DFT results

Calculations on Sr2MgI6 [C2/m] with r2SCAN+rVV10 (remark: without LO-TO splitting) yield a top optical phonon of 217 cm⁻¹.
With DFT-r2SCAN, we obtain for ordered InSe₀.₇₅S₀.₂₅ [R3m] (remark: doubtful) a mean electronic relative permittivity of 6.937 and a long-wavelength refractive index (mean over directions) of 2.634.
With vdW-DF3-opt2, we obtain for AlBNP [P3m1] (biaxial ε_∥ = +1.5%, (0001) plane) a volume of 11.9 Å³ per atom.
With DFT-r2SCAN, we obtain for ScBiO₃ [Cc] (biaxial ε_∥ = -1.5%, (100) plane) a lowest optical phonon at the zone centre (negative if imaginary) of 45.40 cm⁻¹, a mean electronic relative permittivity of 5.360 and a long-wavelength refractive index (mean over directions) of 2.315.
With PET-OMAD-S (machine-learned potential), we obtain for CdHg4S2Se3 [R3m] an elastic constant C44 of 12.18 GPa, a Poisson's ratio (Hill average) of 0.376, a longitudinal speed of sound in a polycrystal of 3.119 km/s, a transverse speed of sound in a polycrystal of 1.392 km/s and an elastic Debye temperature of 155.4 K.
Calculations on C₄BiSbO₆ [Cm] with r2SCAN+D3(BJ) yield a volume of 13.4 Å³ per atom.
Calculations on LuAlO₃ [P2₁/m] with DFT (LDA) yield a volume of 12.6 Å³ per atom.
With HSE06+D3(BJ), we obtain for SbSe [P-3m1] (on the lattice of SbS) (remark: without LO-TO splitting) a top optical phonon of 229 cm⁻¹.
With DD-RSH-CAM, we obtain for Na7NbO6 [R3] a calculated band gap of 6.28 eV.
With DFT-PBEsol, we obtain for BaZrO3 [P63/mmc] a static permittivity of 56.9. As measured, BaZrO3 (perovskite, Pm-3m) has a static permittivity of 40 (ceramic).
Calculations on ordered Ga₀.₅Al₀.₅As₀.₇₅Sb₀.₂₅ [C2] with PET-OMAD-S+D3(BJ) (machine-learned potential) yield a bulk modulus of 66 GPa.
With DFT-PBEsol, we obtain for L12 Ni3Fe [Pm-3m] (+2.4% biaxial strain in the (001) plane, other dimensions held) a lowest optical phonon at the zone centre (negative if imaginary) of 182.8 cm⁻¹.
Calculations on ScAlN2 [P-4m2] (at 8 GPa) with WC yield a volume of 11.8 Å³ per atom.
Calculations on Cu3Sn [I4/mmm] with DFT-r2SCAN yield a density of states within about 0.2 eV of the Fermi level of 0.223 states/eV per atom, a mean Fermi velocity of 10.34 10⁵ m/s, a Drude plasma energy (mean over directions) of 7.721 eV, a Drude plasma energy (in the basal plane) of 7.803 eV, a Drude plasma energy (along c) of 7.553 eV and a resistivity times mean free path, ρλ (mean over directions) of 9.441 10⁻¹⁶ Ω m².
With DFT-HSE06, we obtain for Ta₂Ru₂CN₃ [Pmm2] a calculated band gap of 0.00 eV.
Calculations on NiAu₂Zn [P4/mmm] with AM05 yield an energy of formation of -0.16 eV per atom.